[r2SCAN] gadolinium scandium oxide Gd3ScO (#221), biaxial ε∥ = -2.4%, (001) plane (remark: not the ground state): wavenumber of the lowest-lying optical phonon at the Brillouin zone centre (negative if imaginary) = 80.99 cm⁻¹
[MACE-MPA-0 (machine-learned potential)] Ta-Nb-Cr-Mo compound TaNb2Cr2Mo (#65): wavenumber of the lowest-lying optical phonon at the Brillouin zone centre (negative if imaginary) = 61.54 cm⁻¹
[PET-OMAD-S (machine-learned potential)] lutetium scandium indium nitride LuSc2InN4 (#139): wavenumber of the lowest-lying optical phonon at the Brillouin zone centre (negative if imaginary) = 150.1 cm⁻¹, orientation-averaged phonon thermal conductivity at 300 K = 11.02 W/m-K, κ_lat ⊥ c at 300 K = 11.44 W/m-K, κph ∥ c at 300 K = 10.16 W/m-K, isotropic average of the lattice thermal conductivity tensor at 300 K in the absence of isotopic disorder = 11.02 W/m-K
[PBEsol] magnesium zinc telluride MgZnTe2 (#115), under uniaxial strain of +1.2% in the [001] direction: wavenumber of the lowest-lying optical phonon at the Brillouin zone centre (negative if imaginary) = 52.17 cm⁻¹, orientation-averaged phonon thermal conductivity at 300 K = 10.08 W/m-K, κ_lat ⊥ c at 300 K = 10.74 W/m-K, κph ∥ c at 300 K = 8.759 W/m-K, isotropic average of the lattice thermal conductivity tensor at 300 K in the absence of isotopic disorder = 10.42 W/m-K
[PBEsol] MgAg2SiTe4 (#121): wavenumber of the lowest-lying optical phonon at the Brillouin zone centre (negative if imaginary) = 29.69 cm⁻¹
[PBEsol] scandium aluminum nitride ScAlN2 (#115): wavenumber of the lowest-lying optical phonon at the Brillouin zone centre (negative if imaginary) = 268.6 cm⁻¹, orientation-averaged phonon thermal conductivity at 300 K = 83.45 W/m-K, κ_lat ⊥ c at 300 K = 96.89 W/m-K, κph ∥ c at 300 K = 56.59 W/m-K, isotropic average of the lattice thermal conductivity tensor at 300 K in the absence of isotopic disorder = 83.52 W/m-K
[HSE06] Al4N3Sb (#6): wavenumber of the lowest-lying optical phonon at the Brillouin zone centre (negative if imaginary) = 87.28 cm⁻¹
[PBEsol] Nb-Mo-Al compound Nb2MoAl (#40): wavenumber of the lowest-lying optical phonon at the Brillouin zone centre (negative if imaginary) = 25.10 cm⁻¹